Calculations on SrHfₓTi₁₋ₓO₃ (x = 0.75)/BaₓSr₁₋ₓZrO₃ (x = 0.5) grown on SrHf₀.₇₅Ti₀.₂₅O₃(001) with a dielectric-dependent hybrid + spin-orbit coupling (remark: this method failed a lab check: barrier for electrons) yield a conduction band offset Ec(Ba₀.₅Sr₀.₅ZrO₃) − Ec(SrHf₀.₇₅Ti₀.₂₅O₃) of 0.577 eV.
With a dielectric-dependent hybrid + spin-orbit coupling, we obtain for β-AlInₓGa₁₋ₓO₃ (x = 0.5)/β-(AlₓGa₁₋ₓ)₂O₃ (x = 0.125) grown on β-In₀.₂₅Ga₁.₇₅O₃(010) a conduction band offset Ec(β-Al₀.₂₅Ga₁.₇₅O₃) − Ec(β-AlIn₀.₅Ga₀.₅O₃) of 0.0831 eV, a computed energy gap of β-AlIn₀.₅Ga₀.₅O₃ of 5.09 eV and a computed energy gap of β-Al₀.₂₅Ga₁.₇₅O₃ of 5.05 eV.
With HSE06 + spin-orbit coupling, we obtain for AlₓGa₁₋ₓAs (x = 0.125)/AlₓGa₁₋ₓAs (x = 0.375) grown on GaAs(110) a conduction band offset Ec(Al₀.₃₇₅Ga₀.₆₂₅As) − Ec(Al₀.₁₂₅Ga₀.₈₇₅As) of 0.227 eV, a valence band offset Ev(Al₀.₁₂₅Ga₀.₈₇₅As) − Ev(Al₀.₃₇₅Ga₀.₆₂₅As) of 0.144 eV, a computed energy gap of Al₀.₁₂₅Ga₀.₈₇₅As of 1.44 eV and a computed energy gap of Al₀.₃₇₅Ga₀.₆₂₅As of 1.81 eV.
With HSE06 + spin-orbit coupling, we obtain for InₓAl₁₋ₓP (x = 0.6875)/InₓGa₁₋ₓP (x = 0.9375) grown on InP(001) a conduction band offset Ec(In₀.₉₃₇₅Ga₀.₀₆₂₅P) − Ec(In₀.₆₈₇₅Al₀.₃₁₂₅P) of -0.417 eV, a valence band offset Ev(In₀.₆₈₇₅Al₀.₃₁₂₅P) − Ev(In₀.₉₃₇₅Ga₀.₀₆₂₅P) of -0.0524 eV, a computed energy gap of In₀.₆₈₇₅Al₀.₃₁₂₅P of 1.83 eV and a computed energy gap of In₀.₉₃₇₅Ga₀.₀₆₂₅P of 1.36 eV.
Calculations on magnesium selenide/MgS₀.₂₅Se₀.₄₃₇₅Te₀.₃₁₂₅ grown on MgSe(001) with HSE06 + spin-orbit coupling yield a conduction band offset Ec(MgS₀.₂₅Se₀.₄₃₇₅Te₀.₃₁₂₅) − Ec(MgSe) of 0.0849 eV, a valence band offset Ev(MgSe) − Ev(MgS₀.₂₅Se₀.₄₃₇₅Te₀.₃₁₂₅) of -0.953 eV, a computed energy gap of MgSe of 3.52 eV and a computed energy gap of MgS₀.₂₅Se₀.₄₃₇₅Te₀.₃₁₂₅ of 2.66 eV.
Calculations on Zn0.1875Cd0.8125Se/Cd0.5Mg0.5Se on Zn0.125Cd0.875Se(001) with HSE06 + spin-orbit coupling yield a conduction band offset Ec(Cd₀.₅Mg₀.₅Se) − Ec(Zn₀.₁₈₇₅Cd₀.₈₁₂₅Se) of 0.509 eV, a valence band offset Ev(Zn₀.₁₈₇₅Cd₀.₈₁₂₅Se) − Ev(Cd₀.₅Mg₀.₅Se) of 0.349 eV, a computed energy gap of Zn₀.₁₈₇₅Cd₀.₈₁₂₅Se of 1.48 eV and a computed energy gap of Cd₀.₅Mg₀.₅Se of 2.34 eV.
Calculations on GaAs0.9375P0.0625/Al0.9375Ga0.0625As0.375P0.625 on GaAs(110) with HSE06 + spin-orbit coupling yield a conduction band offset Ec(Al₀.₉₃₇₅Ga₀.₀₆₂₅As₀.₃₇₅P₀.₆₂₅) − Ec(GaAs₀.₉₃₇₅P₀.₀₆₂₅) of -0.0805 eV, a valence band offset Ev(GaAs₀.₉₃₇₅P₀.₀₆₂₅) − Ev(Al₀.₉₃₇₅Ga₀.₀₆₂₅As₀.₃₇₅P₀.₆₂₅) of 0.721 eV, a computed energy gap of GaAs₀.₉₃₇₅P₀.₀₆₂₅ of 1.35 eV and a computed energy gap of Al₀.₉₃₇₅Ga₀.₀₆₂₅As₀.₃₇₅P₀.₆₂₅ of 1.99 eV.
With HSE06 + spin-orbit coupling, we obtain for In0.3125Ga0.6875As/In0.125Ga0.875As0.8125P0.1875 on GaAs(001) a conduction band offset Ec(In₀.₁₂₅Ga₀.₈₇₅As₀.₈₁₂₅P₀.₁₈₇₅) − Ec(In₀.₃₁₂₅Ga₀.₆₈₇₅As) of 0.247 eV, a valence band offset Ev(In₀.₃₁₂₅Ga₀.₆₈₇₅As) − Ev(In₀.₁₂₅Ga₀.₈₇₅As₀.₈₁₂₅P₀.₁₈₇₅) of 0.176 eV, a computed energy gap of In₀.₃₁₂₅Ga₀.₆₈₇₅As of 0.878 eV and a computed energy gap of In₀.₁₂₅Ga₀.₈₇₅As₀.₈₁₂₅P₀.₁₈₇₅ of 1.30 eV.
Calculations on ZnₓMg₁₋ₓS (x = 0.25)/ZnS₁₋ₓSeₓ (x = 0.625) grown on Zn₀.₆₈₇₅Cd₀.₃₁₂₅S(001) with HSE06 + spin-orbit coupling yield a conduction band offset Ec(ZnS₀.₃₇₅Se₀.₆₂₅) − Ec(Zn₀.₂₅Mg₀.₇₅S) of -0.277 eV, a valence band offset Ev(Zn₀.₂₅Mg₀.₇₅S) − Ev(ZnS₀.₃₇₅Se₀.₆₂₅) of -1.24 eV, a computed energy gap of Zn₀.₂₅Mg₀.₇₅S of 4.14 eV and a computed energy gap of ZnS₀.₃₇₅Se₀.₆₂₅ of 2.62 eV.
Calculations on In0.25Ga0.75As0.25Sb0.75/Al0.75Ga0.25As0.0625Sb0.9375 on GaSb(001) with HSE06 + spin-orbit coupling yield a conduction band offset Ec(Al₀.₇₅Ga₀.₂₅As₀.₀₆₂₅Sb₀.₉₃₇₅) − Ec(In₀.₂₅Ga₀.₇₅As₀.₂₅Sb₀.₇₅) of 0.811 eV, a valence band offset Ev(In₀.₂₅Ga₀.₇₅As₀.₂₅Sb₀.₇₅) − Ev(Al₀.₇₅Ga₀.₂₅As₀.₀₆₂₅Sb₀.₉₃₇₅) of 0.277 eV, a computed energy gap of In₀.₂₅Ga₀.₇₅As₀.₂₅Sb₀.₇₅ of 0.323 eV and a computed energy gap of Al₀.₇₅Ga₀.₂₅As₀.₀₆₂₅Sb₀.₉₃₇₅ of 1.41 eV.
Calculations on Al0.3125Ga0.6875Sb/GaAs0.0625Sb0.9375 on InAs(110) with HSE06 + spin-orbit coupling yield a conduction band offset Ec(GaAs₀.₀₆₂₅Sb₀.₉₃₇₅) − Ec(Al₀.₃₁₂₅Ga₀.₆₈₇₅Sb) of -0.331 eV, a valence band offset Ev(Al₀.₃₁₂₅Ga₀.₆₈₇₅Sb) − Ev(GaAs₀.₀₆₂₅Sb₀.₉₃₇₅) of -0.0842 eV, a computed energy gap of Al₀.₃₁₂₅Ga₀.₆₈₇₅Sb of 0.959 eV and a computed energy gap of GaAs₀.₀₆₂₅Sb₀.₉₃₇₅ of 0.544 eV.
With HSE06 + spin-orbit coupling, we obtain for GaP/GaAs on GaAs0.5P0.5(001) a conduction band offset Ec(GaAs) − Ec(GaP) of 0.00108 eV, a valence band offset Ev(GaP) − Ev(GaAs) of -0.503 eV, a computed energy gap of GaP of 1.91 eV and a computed energy gap of GaAs of 1.41 eV.
Calculations on Ge/GaAs0.75P0.125Sb0.125 on GaAs(110) with HSE06 + spin-orbit coupling (remark: this method failed a lab check: barrier for electrons) yield a conduction band offset Ec(GaAs₀.₇₅P₀.₁₂₅Sb₀.₁₂₅) − Ec(Ge) of 0.0545 eV.
Calculations on ZnₓCd₁₋ₓSe (x = 0.875)/Zn₀.₇₅Mg₀.₂₅S₀.₅Se₀.₅ grown on Zn₀.₈₇₅Cd₀.₁₂₅Se(001) with HSE06 + spin-orbit coupling yield a conduction band offset Ec(Zn₀.₇₅Mg₀.₂₅S₀.₅Se₀.₅) − Ec(Zn₀.₈₇₅Cd₀.₁₂₅Se) of 0.269 eV, a valence band offset Ev(Zn₀.₈₇₅Cd₀.₁₂₅Se) − Ev(Zn₀.₇₅Mg₀.₂₅S₀.₅Se₀.₅) of 0.421 eV, a computed energy gap of Zn₀.₈₇₅Cd₀.₁₂₅Se of 2.14 eV and a computed energy gap of Zn₀.₇₅Mg₀.₂₅S₀.₅Se₀.₅ of 2.83 eV.
Calculations on β-(InₓGa₁₋ₓ)₂O₃ (x = 0.125)/β-Al₀.₅In₀.₂₅Ga₁.₂₅O₃ grown on β-Al₀.₂₅In₀.₂₅Ga₁.₅O₃(2̄01) with a dielectric-dependent hybrid + spin-orbit coupling yield a conduction band offset Ec(β-Al₀.₅In₀.₂₅Ga₁.₂₅O₃) − Ec(β-In₀.₂₅Ga₁.₇₅O₃) of 0.317 eV, a computed energy gap of β-In₀.₂₅Ga₁.₇₅O₃ of 4.80 eV and a computed energy gap of β-Al₀.₅In₀.₂₅Ga₁.₂₅O₃ of 5.07 eV.
With HSE06 + spin-orbit coupling, we obtain for In₀.₂₅Al₀.₁₂₅Ga₀.₆₂₅As/Al₀.₀₆₂₅Ga₀.₉₃₇₅As₀.₇₅Sb₀.₂₅ grown on GaAs(001) a conduction band offset Ec(Al₀.₀₆₂₅Ga₀.₉₃₇₅As₀.₇₅Sb₀.₂₅) − Ec(In₀.₂₅Al₀.₁₂₅Ga₀.₆₂₅As) of 0.187 eV, a valence band offset Ev(In₀.₂₅Al₀.₁₂₅Ga₀.₆₂₅As) − Ev(Al₀.₀₆₂₅Ga₀.₉₃₇₅As₀.₇₅Sb₀.₂₅) of -0.316 eV, a computed energy gap of In₀.₂₅Al₀.₁₂₅Ga₀.₆₂₅As of 1.16 eV and a computed energy gap of Al₀.₀₆₂₅Ga₀.₉₃₇₅As₀.₇₅Sb₀.₂₅ of 1.03 eV.
Calculations on BaₓSr₁₋ₓHfO₃ (x = 0.5)/BaₓPb₁₋ₓHfO₃ (x = 0.5) grown on SrSnO₃(001) with a dielectric-dependent hybrid + spin-orbit coupling (remark: this method failed a lab check: barrier for electrons) yield a conduction band offset Ec(Ba₀.₅Pb₀.₅HfO₃) − Ec(Ba₀.₅Sr₀.₅HfO₃) of -1.15 eV.
Calculations on InₓGa₁₋ₓP (x = 0.9375)/InAs₁₋ₓPₓ (x = 0.8125) grown on In₀.₉₃₇₅Ga₀.₀₆₂₅P(110) with HSE06 + spin-orbit coupling yield a conduction band offset Ec(InAs₀.₁₈₇₅P₀.₈₁₂₅) − Ec(In₀.₉₃₇₅Ga₀.₀₆₂₅P) of -0.0521 eV, a valence band offset Ev(In₀.₉₃₇₅Ga₀.₀₆₂₅P) − Ev(InAs₀.₁₈₇₅P₀.₈₁₂₅) of -0.167 eV, a computed energy gap of In₀.₉₃₇₅Ga₀.₀₆₂₅P of 1.41 eV and a computed energy gap of InAs₀.₁₈₇₅P₀.₈₁₂₅ of 1.19 eV.
Calculations on InₓAl₁₋ₓP (x = 0.8125)/InₓGa₁₋ₓAs (x = 0.4375) grown on In₀.₈₁₂₅Al₀.₁₈₇₅P(001) with HSE06 + spin-orbit coupling yield a conduction band offset Ec(In₀.₄₃₇₅Ga₀.₅₆₂₅As) − Ec(In₀.₈₁₂₅Al₀.₁₈₇₅P) of -0.509 eV, a valence band offset Ev(In₀.₈₁₂₅Al₀.₁₈₇₅P) − Ev(In₀.₄₃₇₅Ga₀.₅₆₂₅As) of -0.587 eV, a computed energy gap of In₀.₈₁₂₅Al₀.₁₈₇₅P of 1.82 eV and a computed energy gap of In₀.₄₃₇₅Ga₀.₅₆₂₅As of 0.727 eV.
With HSE06 + spin-orbit coupling, we obtain for HgₓCd₁₋ₓS (x = 0.3125)/HgₓMg₁₋ₓS (x = 0.6875) grown on CdS(001) a conduction band offset Ec(Hg₀.₆₈₇₅Mg₀.₃₁₂₅S) − Ec(Hg₀.₃₁₂₅Cd₀.₆₈₇₅S) of -0.0754 eV, a valence band offset Ev(Hg₀.₃₁₂₅Cd₀.₆₈₇₅S) − Ev(Hg₀.₆₈₇₅Mg₀.₃₁₂₅S) of -0.0829 eV, a computed energy gap of Hg₀.₃₁₂₅Cd₀.₆₈₇₅S of 1.48 eV and a computed energy gap of Hg₀.₆₈₇₅Mg₀.₃₁₂₅S of 1.32 eV.
With HSE06 + spin-orbit coupling, we obtain for Hg₀.₆₈₇₅Cd₀.₃₁₂₅S₀.₅Te₀.₅/Cd₀.₁₂₅Mg₀.₈₇₅S₀.₃₇₅Te₀.₆₂₅ grown on Zn₀.₂₅Mg₀.₇₅Te(001) a conduction band offset Ec(Cd₀.₁₂₅Mg₀.₈₇₅S₀.₃₇₅Te₀.₆₂₅) − Ec(Hg₀.₆₈₇₅Cd₀.₃₁₂₅S₀.₅Te₀.₅) of 1.69 eV, a valence band offset Ev(Hg₀.₆₈₇₅Cd₀.₃₁₂₅S₀.₅Te₀.₅) − Ev(Cd₀.₁₂₅Mg₀.₈₇₅S₀.₃₇₅Te₀.₆₂₅) of 0.585 eV, a computed energy gap of Hg₀.₆₈₇₅Cd₀.₃₁₂₅S₀.₅Te₀.₅ of 0.226 eV and a computed energy gap of Cd₀.₁₂₅Mg₀.₈₇₅S₀.₃₇₅Te₀.₆₂₅ of 2.51 eV.
With HSE06 + spin-orbit coupling, we obtain for GaAs₁₋ₓSbₓ (x = 0.25)/In₀.₅₆₂₅Al₀.₂₅Ga₀.₁₈₇₅As₀.₉₃₇₅Sb₀.₀₆₂₅ grown on AlAs₀.₈₇₅Sb₀.₁₂₅(001) a conduction band offset Ec(In₀.₅₆₂₅Al₀.₂₅Ga₀.₁₈₇₅As₀.₉₃₇₅Sb₀.₀₆₂₅) − Ec(GaAs₀.₇₅Sb₀.₂₅) of -0.163 eV, a valence band offset Ev(GaAs₀.₇₅Sb₀.₂₅) − Ev(In₀.₅₆₂₅Al₀.₂₅Ga₀.₁₈₇₅As₀.₉₃₇₅Sb₀.₀₆₂₅) of 0.206 eV, a computed energy gap of GaAs₀.₇₅Sb₀.₂₅ of 0.887 eV and a computed energy gap of In₀.₅₆₂₅Al₀.₂₅Ga₀.₁₈₇₅As₀.₉₃₇₅Sb₀.₀₆₂₅ of 0.930 eV.
With HSE06 + spin-orbit coupling, we obtain for In₀.₁₈₇₅Al₀.₅₆₂₅Ga₀.₂₅Sb/Al₀.₆₂₅Ga₀.₃₇₅As₀.₀₆₂₅Sb₀.₉₃₇₅ grown on GaAs₀.₀₆₂₅Sb₀.₉₃₇₅(001) a conduction band offset Ec(Al₀.₆₂₅Ga₀.₃₇₅As₀.₀₆₂₅Sb₀.₉₃₇₅) − Ec(In₀.₁₈₇₅Al₀.₅₆₂₅Ga₀.₂₅Sb) of 0.0253 eV, a valence band offset Ev(In₀.₁₈₇₅Al₀.₅₆₂₅Ga₀.₂₅Sb) − Ev(Al₀.₆₂₅Ga₀.₃₇₅As₀.₀₆₂₅Sb₀.₉₃₇₅) of 0.130 eV, a computed energy gap of In₀.₁₈₇₅Al₀.₅₆₂₅Ga₀.₂₅Sb of 1.16 eV and a computed energy gap of Al₀.₆₂₅Ga₀.₃₇₅As₀.₀₆₂₅Sb₀.₉₃₇₅ of 1.32 eV.
With a dielectric-dependent hybrid + spin-orbit coupling, we obtain for strontium germanate/sodium tantalate grown on SrGeO₃(001) (remark: this method failed a lab check: barrier for electrons) a conduction band offset Ec(NaTaO₃) − Ec(SrGeO₃) of 1.51 eV.
With HSE06 + spin-orbit coupling, we obtain for InₓGa₁₋ₓP (x = 0.8125)/Cd₀.₈₇₅Mg₀.₁₂₅S₀.₈₁₂₅Te₀.₁₈₇₅ grown on InP(110) (remark: this method failed a lab check: barrier for electrons) a conduction band offset Ec(Cd₀.₈₇₅Mg₀.₁₂₅S₀.₈₁₂₅Te₀.₁₈₇₅) − Ec(In₀.₈₁₂₅Ga₀.₁₈₇₅P) of -0.0454 eV.
Calculations on Hg₀.₃₇₅Cd₀.₆₂₅S₀.₄₃₇₅Te₀.₅₆₂₅/Zn₀.₁₈₇₅Cd₀.₈₁₂₅Se₀.₈₁₂₅Te₀.₁₈₇₅ grown on Hg₀.₄₃₇₅Zn₀.₅₆₂₅Te(001) with HSE06 + spin-orbit coupling yield a conduction band offset Ec(Zn₀.₁₈₇₅Cd₀.₈₁₂₅Se₀.₈₁₂₅Te₀.₁₈₇₅) − Ec(Hg₀.₃₇₅Cd₀.₆₂₅S₀.₄₃₇₅Te₀.₅₆₂₅) of 0.270 eV, a valence band offset Ev(Hg₀.₃₇₅Cd₀.₆₂₅S₀.₄₃₇₅Te₀.₅₆₂₅) − Ev(Zn₀.₁₈₇₅Cd₀.₈₁₂₅Se₀.₈₁₂₅Te₀.₁₈₇₅) of 0.267 eV, a computed energy gap of Hg₀.₃₇₅Cd₀.₆₂₅S₀.₄₃₇₅Te₀.₅₆₂₅ of 0.658 eV and a computed energy gap of Zn₀.₁₈₇₅Cd₀.₈₁₂₅Se₀.₈₁₂₅Te₀.₁₈₇₅ of 1.19 eV.
With HSE06 + spin-orbit coupling, we obtain for ZnₓCd₁₋ₓSe (x = 0.1875)/Hg₀.₆₂₅Cd₀.₃₇₅S₀.₈₇₅Se₀.₁₂₅ grown on InP(001) a conduction band offset Ec(Hg₀.₆₂₅Cd₀.₃₇₅S₀.₈₇₅Se₀.₁₂₅) − Ec(Zn₀.₁₈₇₅Cd₀.₈₁₂₅Se) of -0.711 eV, a valence band offset Ev(Zn₀.₁₈₇₅Cd₀.₈₁₂₅Se) − Ev(Hg₀.₆₂₅Cd₀.₃₇₅S₀.₈₇₅Se₀.₁₂₅) of 0.103 eV, a computed energy gap of Zn₀.₁₈₇₅Cd₀.₈₁₂₅Se of 1.46 eV and a computed energy gap of Hg₀.₆₂₅Cd₀.₃₇₅S₀.₈₇₅Se₀.₁₂₅ of 0.849 eV.
With HSE06 + spin-orbit coupling, we obtain for zinc oxide/Mg₀.₂₅Cd₀.₀₆₂₅Zn₀.₆₈₇₅O grown on ZnO(0001) a conduction band offset Ec(Mg₀.₂₅Cd₀.₀₆₂₅Zn₀.₆₈₇₅O) − Ec(ZnO) of 0.166 eV, a computed energy gap of ZnO of 2.47 eV and a computed energy gap of Mg₀.₂₅Cd₀.₀₆₂₅Zn₀.₆₈₇₅O of 2.87 eV.
Calculations on Si₁₋ₓGeₓ (x = 0.65625)/Si₁₋ₓGeₓ (x = 0.40625) grown on Si₀.₆₂₅Ge₀.₃₇₅(001) with HSE06 + spin-orbit coupling yield a conduction band offset Ec(Si₀.₅₉₃₇₅Ge₀.₄₀₆₂₅) − Ec(Si₀.₃₄₃₇₅Ge₀.₆₅₆₂₅) of -0.126 eV, a valence band offset Ev(Si₀.₃₄₃₇₅Ge₀.₆₅₆₂₅) − Ev(Si₀.₅₉₃₇₅Ge₀.₄₀₆₂₅) of 0.259 eV, a computed energy gap of Si₀.₃₄₃₇₅Ge₀.₆₅₆₂₅ of 0.851 eV and a computed energy gap of Si₀.₅₉₃₇₅Ge₀.₄₀₆₂₅ of 0.984 eV.
Calculations on lanthanum aluminate/strontium germanate grown on LSAT(001) with a dielectric-dependent hybrid + spin-orbit coupling (remark: this method failed a lab check: barrier for electrons) yield a conduction band offset Ec(SrGeO₃) − Ec(LaAlO₃) of -3.19 eV.
With a dielectric-dependent hybrid + spin-orbit coupling, we obtain for β-AlₓIn₁₋ₓGaO₃ (x = 0.75)/β-Al₁.₅In₀.₂₅Ga₀.₂₅O₃ grown on β-Al₁.₂₅Ga₀.₇₅O₃(010) a conduction band offset Ec(β-Al₁.₅In₀.₂₅Ga₀.₂₅O₃) − Ec(β-Al₀.₇₅In₀.₂₅GaO₃) of 0.505 eV, a computed energy gap of β-Al₀.₇₅In₀.₂₅GaO₃ of 5.68 eV and a computed energy gap of β-Al₁.₅In₀.₂₅Ga₀.₂₅O₃ of 6.44 eV.
With HSE06 + spin-orbit coupling, we obtain for InAs₁₋ₓSbₓ (x = 0.0625)/AlₓGa₁₋ₓSb (x = 0.625) grown on GaSb(001) a conduction band offset Ec(Al₀.₆₂₅Ga₀.₃₇₅Sb) − Ec(InAs₀.₉₃₇₅Sb₀.₀₆₂₅) of 1.39 eV, a valence band offset Ev(InAs₀.₉₃₇₅Sb₀.₀₆₂₅) − Ev(Al₀.₆₂₅Ga₀.₃₇₅Sb) of -0.294 eV, a computed energy gap of InAs₀.₉₃₇₅Sb₀.₀₆₂₅ of 0.208 eV and a computed energy gap of Al₀.₆₂₅Ga₀.₃₇₅Sb of 1.30 eV.